Computed values

Formula	Functional	Valence offset (film less substrate) [eV]	Conduction offset (film less substrate) [eV]
hexagonal Sc2O2S (0001)/cubic Ge (111)	r2SCAN+rVV10 with HSE06 band edges	-2.17	0.398